DFT results

Task: estimate the HSE06 result for Nb substituting for Mo in WMoSe4 (space group P-6m2) (1 in 4) (remark: doubtful).
Answer: net spin moment of the cell 0.500 μB and largest spin moment on one atom 0.126 μB

Q: What does PBEsol+U give for Bi replacing Ti (Bi_Ti) in SnTiMn2O6 (space group R3, rhombohedral) (1 in 4)?
A: The net spin moment of the cell is 1.001 μB and the largest spin moment on one atom is 4.635 μB.

Task: estimate the HSEsol result for a neutral Na-site vacancy (V_Na) (3-fold site) in Na6PBi (space group P-6m2, hexagonal) (24-atom cell) (remark: doubtful: a missing or small moment may come from starting with too little spin, or none).
Answer: net spin moment of the cell 0.000 μB and largest spin moment on one atom 0.000 μB

Q: What does PBEsol give for Zn substituting for In (3-fold site) in GaInO3 (space group R3) (25% Zn)?
A: The net spin moment of the cell is 1 μB and the largest spin moment on one atom is 0.134 μB.

Q: What does PBEsol give for Al replacing Si (Al_Si) in willemite-II Si3N4 (space group I-43d, cubic) (16.7% Al) (remark: doubtful)?
A: The net spin moment of the cell is 0.228 μB and the largest spin moment on one atom is 0.022 μB.

Task: estimate the r²SCAN+rVV10 result for Ga substituting for Pb in beta-PbO (space group Pbcm) (1 in 16).
Answer: net spin moment of the cell 1 μB

Q: What does TPSS give for a neutral N-site vacancy (V_N) (site 6 of 6) in Al5GaN6 (space group Cm, monoclinic) (36-atom cell)?
A: The net spin moment of the cell is 1 μB and the largest spin moment on one atom is 0.180 μB.

Q: What does PBEsol give for S replacing As (S_As) (site 2 of 2) in In3PAsSb (space group P3m1, trigonal) (25% S) (remark: doubtful)?
A: The net spin moment of the cell is 0.188 μB and the largest spin moment on one atom is 0.043 μB.

Q: What does r2SCAN give for a neutral In vacancy in InN (space group F-43m) (32-atom cell)?
A: The net spin moment of the cell is 3.075 μB and the largest spin moment on one atom is 0.492 μB.

Task: estimate the r2SCAN result for In replacing Sn (In_Sn) (site 1 of 2) in Sn2CdMgO6 (space group R3, rhombohedral) (1 in 8).
Answer: net spin moment of the cell 1 μB and largest spin moment on one atom 0.096 μB

Q: What does PBE give for a neutral S-site vacancy (V_S) in Hf3SSe5 (space group P3m1, trigonal) (63-atom cell) (remark: doubtful)?
A: The net spin moment of the cell is 0.000 μB.

Task: estimate the r2SCAN result for Se replacing Cl (Se_Cl) in Ca2H2ClBr (space group P4mm, tetragonal) (1 in 4).
Answer: net spin moment of the cell 1 μB and largest spin moment on one atom 0.306 μB

Task: estimate the rSCAN result for O substituting for N in LiCNS (space group P63mc) (25% O).
Answer: net spin moment of the cell 1 μB and largest spin moment on one atom 0.217 μB

Q: What does PBE give for a neutral F vacancy in matlockite-type BaFCl (space group P4/nmm) (24-atom cell) (remark: doubtful: a missing or small moment may come from starting with too little spin, or none)?
A: The net spin moment of the cell is 0.000 μB and the largest spin moment on one atom is 0.000 μB.

Task: estimate the r2SCAN result for a neutral Mg-site vacancy (V_Mg) in CdMgS2 (space group P3m1, trigonal) (36-atom cell).
Answer: net spin moment of the cell 2 μB and largest spin moment on one atom 0.254 μB

Q: What does PBE+D3(BJ) give for a neutral B-site vacancy (V_B) in Al3BP4 (space group Cm, monoclinic) (32-atom cell) (remark: doubtful: the moment doesn't fit the electron count, so bands are partly filled on this k-mesh)?
A: The net spin moment of the cell is 0.836 μB and the largest spin moment on one atom is 0.277 μB.